Computed values

Cs2 Cu3 F12 Hg1 (C2/m, #12); r²SCAN; cell volume per atom: 15.6 Å^3/atom
In1 Ni1 Se2 (Cc, #9); r²SCAN; cell volume per atom: 24.0 Å^3/atom
K3 O8 Tc1 Y3 (R-3m, #166); r²SCAN; cell volume per atom: 16.2 Å^3/atom
K1 Mo2 O14 P4 (P-1, #2); r2SCAN+U; cell volume per atom: 13.5 Å^3/atom
YNiPt (Imma); r²SCAN; cell volume per atom: 16.9 Å^3/atom
Rb2Pb2BiSb (P3m1); r2SCAN+rVV10; cell volume per atom: 40.6 Å^3/atom
Cs1 Hf1 Ni1 S3 (Cmcm, #63); r²SCAN; cell volume per atom: 23.4 Å^3/atom
La4Pd3Al (Pmm2); r²SCAN; cell volume per atom: 26.6 Å^3/atom
La2Cu3Zn5 (P-4m2); r²SCAN; cell volume per atom: 18.5 Å^3/atom
Cs2RbCdF6 (Fm-3m); r²SCAN; cell volume per atom: 21.3 Å^3/atom
N3 Rb3 Tc1 (P2_1/c, #14); r²SCAN; cell volume per atom: 21.8 Å^3/atom
Hf2PdZn16 (R3m); r²SCAN; cell volume per atom: 14.6 Å^3/atom
Mg6NiCu (Amm2); r²SCAN; cell volume per atom: 18.1 Å^3/atom
As4 Ca1 Co4 La1 (P4/mmm, #123); r²SCAN; cell volume per atom: 16.8 Å^3/atom
In6 Mg2 Sn1 (C2/m, #12); r²SCAN; cell volume per atom: 25.6 Å^3/atom
In3 La3 Pd2 (P-62m, #189); r²SCAN; cell volume per atom: 26.6 Å^3/atom
Ca1 P2 Pd2 (P4/nmm, #129); r²SCAN; cell volume per atom: 17.2 Å^3/atom
Ga1 Ni4 Zr1 (F-43m, #216); r²SCAN; cell volume per atom: 12.7 Å^3/atom
Rb3Ba2NpO6 (C2/m); r²SCAN; cell volume per atom: 20.4 Å^3/atom
Bi2 Pt1 Sc6 (P-62m, #189); r²SCAN; cell volume per atom: 23.5 Å^3/atom
As2 C1 N1 Ti4 (P-3m1, #164); r²SCAN; cell volume per atom: 13.0 Å^3/atom
Br12 Cs4 Ge3 Sn1 (Im-3m, #229); r2SCAN+rVV10; cell volume per atom: 34.5 Å^3/atom
As1 Sb2 Sc4 Se1 (P2/m, #10); r²SCAN; cell volume per atom: 22.9 Å^3/atom
Tl2PaPuSe4 (P2/m); r2SCAN+rVV10; cell volume per atom: 29.6 Å^3/atom
Sn6As2TeSe3 (C2/m); r2SCAN+rVV10; cell volume per atom: 26.3 Å^3/atom
Rb2ReH9 (P-62m); r²SCAN; cell volume per atom: 13.6 Å^3/atom
BaIr4In2Ge4 (I-42m); r²SCAN; cell volume per atom: 19.6 Å^3/atom
Cl6 Cs1 Li1 Zn2 (C2/c, #15); r2SCAN+rVV10; cell volume per atom: 26.4 Å^3/atom
C20H12Br2N2 (P-1, #2); r2SCAN+rVV10; cell volume per atom: 11.0 Å^3/atom
Ga2 Ir3 Mn1 (Cmmm, #65); r²SCAN; cell volume per atom: 13.9 Å^3/atom
Ba3 O9 Sr1 U2 (C2, #5); r2SCAN+U; cell volume per atom: 17.3 Å^3/atom
C14H8Br2N2O2Re (P-1); r2SCAN+rVV10; cell volume per atom: 12.2 Å^3/atom